{"formula": "CdCl2", "sg": "R-3m", "xc": "rVV10", "mean electron mass [m_e]": 0.33}
{"formula": "BaSrTi2O6 (BST 50/50)", "sg": "Fm-3m, #225", "xc": "LDA", "mean electron mass [m_e]": 0.54}
{"formula": "3R-molybdenum(IV) sulfide", "sg": "R3m, #160", "case": "2D sheet, 3L", "xc": "PBE+D3(BJ)", "remark": "doubtful", "mean electron mass [m_e]": 0.77}
{"formula": "Zn2SnSiN4", "sg": "Pc, #7", "xc": "LDA", "mean electron mass [m_e]": 0.18}
{"formula": "PbGeO3 (lead metagermanate)", "sg": "C2/m, #12", "xc": "GGA-PBEsol", "mean electron mass [m_e]": 0.61}
{"formula": "2H-WS2", "sg": "P63/mmc", "xc": "rev-vdW-DF2", "mean electron mass [m_e]": 0.53}
{"formula": "PbSnI4", "sg": "P2/m, #10", "xc": "PBE+D3(BJ)", "mean electron mass [m_e]": 0.31}
{"formula": "Sn3S2TeSe3", "case": "2D sheet", "xc": "GGA-PBEsol", "remark": "doubtful", "mean electron mass [m_e]": 0.30}